| crystal | symmetry | case | method | result |
|---|---|---|---|---|
| AuSnSb2 | I-42d | - | PET-MAD-S 1.6 (machine-learned potential) | bulk modulus K 53 GPa |
| Co2PtSi2 | - | (100) film, about 13 Å thick (on the ordered crystal's own axes), with Ni for the outermost Co | HSE06 | calculated energy band gap 0.00 eV |
| Ti5WGe2Si2(010) surface | Cmmm | 6.5 Å thick film | PBEsol | density of states N(E) averaged over approximately E_F ± 0.2 eV 0.812 states/eV per atom |
| Pb2SnSTe2 | P3m1 | - | r2SCAN | effective mass of electrons 0.16 m_e |